Ta$_2$O$_5$(100)/Si$_2$N$_2$O(100) heterostructure by r2SCAN+rVV10 with HSE06 band edges => valence band step from Si$_2$N$_2$O to Ta$_2$O$_5$ -0.87 eV, conduction band step from Si$_2$N$_2$O to Ta$_2$O$_5$ -2.83 eV
Li$_2$Te(111)/AlGaAs$_2$(100) [zincblende (110)] heterostructure by r2SCAN+rVV10 with HSE06 band edges => valence band step from AlGaAs$_2$ to Li$_2$Te -0.63 eV, conduction band step from AlGaAs$_2$ to Li$_2$Te 0.54 eV
AgGaS$_2$(101)/AgAlS$_2$(101) heterostructure by r2SCAN+rVV10 with dielectric-dependent hybrid r2SCAN band edges (remark: not checked against measurements) => valence band step from AgAlS$_2$ to AgGaS$_2$ 0.43 eV, conduction band step from AgAlS$_2$ to AgGaS$_2$ -0.72 eV
ZnTiO$_3$(10-14)/MgTi$_2$O$_5$(001) heterostructure by r2SCAN+rVV10 with HSE06 band edges => valence band step from MgTi$_2$O$_5$ to ZnTiO$_3$ 0.21 eV, conduction band step from MgTi$_2$O$_5$ to ZnTiO$_3$ 0.52 eV
Fm-3m PbTe(110) on P4/nmm SmSF(001) by r2SCAN+rVV10 with HSE06 band edges (remark: 4f levels left out) => valence band step from SmSF to PbTe 2.09 eV
F-43m ZnTe(110) on I-42d AgInSe2(110) by r2SCAN+rVV10 (remark: not checked against measurements) => valence band step from AgInSe$_2$ to ZnTe 0.31 eV, conduction band step from AgInSe$_2$ to ZnTe 1.55 eV
CuInS$_2$(110)/AlAs(110) heterostructure by r2SCAN+rVV10 with HSE06 band edges => valence band step from AlAs to CuInS$_2$ -0.10 eV
Ca$_2$GeO$_4$(010)/HfO$_2$(011) (Pbca) heterostructure by r2SCAN+rVV10 with HSE06 band edges => valence band step from HfO$_2$ to Ca$_2$GeO$_4$ 0.12 eV, conduction band step from HfO$_2$ to Ca$_2$GeO$_4$ -0.44 eV
Ta$_3$N$_5$(001)/BaMoO$_4$(101) heterostructure by r2SCAN+rVV10 with HSE06 band edges => valence band step from BaMoO$_4$ to Ta$_3$N$_5$ 3.71 eV, conduction band step from BaMoO$_4$ to Ta$_3$N$_5$ 0.42 eV
Ba$_3$Nb$_2$O$_8$(0001)/SrCO$_3$(001) heterostructure by r2SCAN+rVV10 with HSE06 band edges => valence band step from SrCO$_3$ to Ba$_3$Nb$_2$O$_8$ 0.05 eV, conduction band step from SrCO$_3$ to Ba$_3$Nb$_2$O$_8$ -0.17 eV
Si$_3$Ge(112) [diamond structure (110)]/CuBr(110) heterostructure by r2SCAN+rVV10 with HSE06 band edges (remark: this method missed its lab check) => valence band step from CuBr to Si$_3$Ge 0.63 eV, conduction band step from CuBr to Si$_3$Ge -0.73 eV
Sr$_4$As$_2$O(001)/AlF$_3$(01-12) heterostructure by r2SCAN+rVV10 with HSE06 band edges => valence band step from AlF$_3$ to Sr$_4$As$_2$O 8.97 eV, conduction band step from AlF$_3$ to Sr$_4$As$_2$O -0.03 eV